Calculated properties

With PET-MAD-S 1.6 (machine-learned potential), we obtain for InAl<sub>2</sub>P<sub>3</sub> in P3m1 (on the lattice of InAl2As3) an elastic constant C<sub>44</sub> of 34.13 GPa.